[r2SCAN+rVV10] bare C54-TiSi2(001), tricarbonyl(trimethylenemethane)ruthenium adsorbed on a full inhibitor layer of acetylacetone (enol) (bound by Hacac → C5H7O2* + H*; 2.6 per nm²), less one molecule per cell,, 1.57 nm² cell (remark: the slab has a lower form): shortest carbon–silicon distance, from the molecule to the surface = 1.92 Å, shortest oxygen–titanium distance, from the molecule to the surface = 2.00 Å, Ru height of the precursor above the pristine layer's top heavy atom = -1.2 Å, sum of the Bader net atomic charges over the adsorbed molecule = -2.35 e